Calculated properties

triclinic Ti4VO8 [No. 1] | r2SCAN+U | formation energy -2.9 eV/atom
TmIr2 [Fd-3m] | r2SCAN (remark: 4f moments left out) | magnetic moment 0.0 μB/atom [measured: saturation moment per atom 1 μB (MgCu2 type, 0 K)]
α-Zn2V2O7, (11-1) facet | r2SCAN | adsorption energy of H2O on a metal or metalloid ion -1.03 eV | adsorption energy of NH3 on a metal or metalloid ion -1.45 eV | adsorption energy of H2O on a metal or metalloid ion less that of NH3 0.42 eV
Bi2AsSe2 [C2/m] | a learned potential, on slabs that it relaxed and DFT didn't | mean surface energy of the equilibrium shape, from slabs that a learned potential relaxed and DFT didn't 0.47 J/m² | share of the equilibrium shape on its main form of face, from slabs that a learned potential relaxed and DFT didn't 34 % | flatness of the equilibrium shape, from slabs that a learned potential relaxed and DFT didn't 1.42 | elongation of the equilibrium shape, from slabs that a learned potential relaxed and DFT didn't 1.16 | sphericity of the equilibrium shape, from slabs that a learned potential relaxed and DFT didn't 0.91
tetragonal MgZr3Tc2 [No. 123] | r2SCAN, for its lowest face | surface energy 1.04 J/m² | work function 3.21 eV
MnFe6Ga6 [R-3m], (11-20) surface | r2SCAN (remark: on (11−20), O next to Fe and Ga, H to Fe) | energy of H2O's fragments side by side in r2SCAN -1.18 eV
monoclinic ordered Sc0.25In0.75N [No. 8] | r2SCAN | shear modulus 52 GPa | Young's modulus 140 GPa
hexagonal LiGaGe [No. 186] | r2SCAN+rVV10 | bulk modulus 63 GPa